DFT results

MgZn4Te3Se2 (space group P1) was studied in optB88-vdW (remark: doubtful: it includes the strain energy of another functional's geometry), where its energy of mixing from MgZn4Se5 and MgZn4Te5 in the I-4 structure equals 19.39 meV/atom.